gas-phase dissociative ionization e⁻ + WCp → W⁺ + Cp + 2 e⁻; r²SCAN-D4//ωB97X-D3(BJ) (remark: not checked against measurements; a ground state's spin is unsure; a structure keeps a stray imaginary mode); thermochemical threshold at 0 K 11.10 eV
Sn-substituted α-PbO2-type TiO2 (5 Sn_Ti per 8 f.u.), one special quasirandom structure, stress-free, space group P1; HSE06 on r²SCAN+rVV10 geometries (remark: not checked against measurements; the α-PbO2-type cell's phonons weren't tested); calculated band gap Eg 4.44 eV
the reaction CNH* → NH* + C* on Al/Rh-terminated RhAl(110); harmonic transition-state theory on RPBE//rev-vdW-DF2; log10 of the forward rate constant in s⁻¹ at 200 °C -12.8; log10 of the forward rate constant in s⁻¹ at 300 °C -8.7; log10 of the forward rate constant in s⁻¹ at 400 °C -5.8; log10(k_rev/s⁻¹) at 300 °C, per site at unit coverages 4.3
TiO2 (anatase, 16 f.u.) with Y on 1 of the Ti sites and 1 H in interstitial positions, most stable configuration found, fully relaxed cell; GGA-PBEsol (remark: the same calculation in r2SCAN+rVV10 missed its lab check; the rutile cell can't hold a distortion that may lower it; these methods wrongly put other TiO2 phases below rutile); total-energy difference (this phase minus rutile) -49.9 meV per formula unit
Ag (Fm-3m), interstitial F, most stable site, F next to 6 Ag, F taken from F2 gas; PBEsol on rescaled r²SCAN geometries (remark: not checked against measurements); E_sol (no ZPE) -0.62 eV; energy of dissolution (r2SCAN ZPVE included) -0.60 eV
surface reaction NH3_ads + Cl_ads → NH2_ads + HCl_ads on Al-terminated θ-CuAl2(001); rev-vdW-DF2; dTS(N-H), breaking bond 1.85 Å; H-Cl bond length in the transition state (forming bond) 1.34 Å; imaginary frequency of the transition state (magnitude, rigid slab) 107 1/cm; net atomic Bader charges summed over the adsorbate in the transition state -0.89 e; zero-point energy correction to the forward activation energy -0.14 eV
normal-density SiO2 continuous random network generated by bond switching, reaction Si-O + HF → Si-F + H-O of one molecule with one Si-O bond, attack at the Si of one SiO4 unit, 1.61 Å bond taken as typical, leaving O shared by 2 Si with a bridging angle of 141°; PBE0-D3(BJ) on r²SCAN+rVV10 geometries (remark: the glass is a bond-switching model); calculated Γ-point band gap of the cell before the molecule is introduced 8.31 eV; calculated cell bandgap at the Γ point with the molecule adjacent, prior to reaction 8.28 eV; calculated HOMO–LUMO gap of the product cell at Γ 8.13 eV
a-Al2O3 with an OH site density of 7.2 sites/nm², reaction O-[C10H23Si]* + MoCl5 → O-MoCl4* + [C10H23Si]Cl at a full inhibitor layer of (dimethylamino)dimethyl(octyl)silane (bound by SiMe2(nOct)(NMe2) + H* → SiC10H23* + C2H7N; 2.7 per nm²), less one molecule per cell,, 10 Pa gas pressure, 1.11 nm² cell; transition-state theory on rev-vdW-DF2//r²SCAN+rVV10 (remark: not checked against measurements; an unconfirmed saddle; energies may be too low, as the slab itself rearranged; one patch of a glass that a learned potential made; the slab has a lower form; with estimated vibrations); log10 of the first-order rate constant for reaction of the adsorbed species, in s⁻¹, at 400 °C 3.8
single Pt atom on freestanding 1T-PtS2 monolayer with two S vacancies at nearest sites on opposite faces; HSE06+rVV10 on r²SCAN+rVV10 geometries (remark: not checked against measurements; the empty opening is metastable); activation energy for penetration of the sheet from the site where it lands 2.58 eV
reaction Ru(cod)* + O* → Ru* + cyclo[CH(O)CH2CH2CHCHCH2CH2CH]* on Ru(0001), cod: 1,5-cyclooctadiene; rev-vdW-DF2 (remark: the saddle is only one stage's, and another may be higher; the barrier may be too low, as DFT didn't follow the whole path; DFT didn't follow the whole path); dTS(Ru-C), breaking bond 3.21 Å; C-O bond length in the transition state (forming bond) 1.43 Å; imaginary frequency of the transition state (magnitude, rigid slab) 72 1/cm; net atomic Bader charges summed over the adsorbate in the transition state -0.49 e; zero-point energy correction to the forward activation energy 0.02 eV
a shorted capacitor of tetragonal (P4mm) BaTiO3 (001) between SrO-ended SrRuO3(001) electrodes, 17 cation planes thick, ending in TiO2, cubic perovskite SrRuO3 strained to fit the film, abrupt single-domain model, with Hf in place of all the outermost cations at its top interface, polarized away from the top interface; spin-polarized r²SCAN+rVV10 on geometries relaxed without spin (remark: the same calculation in HSE06 missed its lab check); φBn at the interface where P points from the electrode into the film 0.98 eV; electron SBH at the interface on the head side of the polarization vector 0.29 eV; Schottky barrier for holes ΦBp (P away from the contact) 1.23 eV; Schottky barrier for holes ΦBp (P toward the contact) 1.92 eV
cleavage of the Ga–P bond by HCl in water for the Ga(OH)2(H2O)-PH2 cluster model of GaP, 3 extra explicit H2O, [preassociated etchant] = 1 M, via initial coordination of the entering group to the metal; r²SCAN-D4/SMD//B3LYP-D4 (remark: this method missed its lab check; in ωB97M-V/SMD it lies below a neighboring minimum, so is no barrier from that side; includes the metal's uptake of water; the metal may hold too few waters); G(TS3, Ga-P breaking) − ΣG(isolated reactants) at 25 °C -33.6 kJ mol⁻¹
diffusion of the interstitial H along the Σ5 (210)[001] symmetric tilt grain boundary in CsCl-type NiAl; RPBE (remark: not checked against measurements); energy barrier to migration along [001] 0.38 eV; energy barrier to migration along [1-20] 0.80 eV; lowest-direction migration energy relative to bulk -0.11 eV; migration barrier in the easiest direction minus the bulk's, plus the segregation energy -0.73 eV
C (Fd-3m), interstitial C, charge -1, spin 1/2, about C2v symmetry, nucleus: C with 4 C at 1.52 to 1.55 Å, 2.45 Å from the atom with the most spin, mean of 2 alike; r²SCAN on HSE06 geometries (remark: in a test radical the isotropic part was over 25% off the all-electron value); isotropic HFCC for ¹³C 15.9 MHz; axial component b of the carbon-13 hyperfine tensor (A∥ = a + 2b) 1.24 MHz
pseudomorphic Zn on clean ZrN(100), 3 ML coverage; r²SCAN+rVV10; work function, φ 3.84 eV; d_min(first layer–N_sub) 2.06 Å; mean Bader charge per first-layer atom 0.04 e; magnitude of the Hirshfeld spin moment per top-layer atom 0.00 μB
(10-14) NiCl2 with one additional NiCl2 unit, reaction Ni* + pyridine(g) → Ni(py)* (py = pyridine) at the added Ni atom (originally bonded to 4 Cl), A = 1.44 nm² per surface cell; r²SCAN+rVV10 (remark: not checked against measurements); reaction energy of the ligand's uptake -2.11 eV